DFT results

Within r2SCAN+D4, NaLi₄NBr₂ (R-3m) (remark: doubtful: it includes the strain energy of another functional's geometry) is found to have a ΔEf of -1.17 eV/atom. Si₁₀GeC (Cm) was studied in optB88-vdW (remark: doubtful: it includes the strain energy of another functional's geometry), where its ΔEf equals 0.14 eV/atom. Within SCAN, ordered InP₀.₇₅Sb₀.₂₅ (R3m) (remark: doubtful: it includes the strain energy of another functional's geometry) is found to have a ΔEf of -0.25 eV/atom. Within SCAN+rVV10, InGaScAsS₃ (Cm) is found to have a ΔEf of -0.93 eV/atom. Within HSE06, Cu₂Sn (P4/nmm) is found to have a ΔEf of -0.01 eV/atom. Within PBEsol, CdZn3Se2Te2 (Cm) is found to have a ΔEf of -0.49 eV/atom. Sc2C (P-3m1) was studied in MACE-MPA-0 (machine-learned potential) (remark: doubtful: it includes the strain energy of another functional's geometry), where its ΔEf equals -0.47 eV/atom. TaNbMn (Ima2) was studied in r2SCAN, where its ΔEf equals 0.15 eV/atom.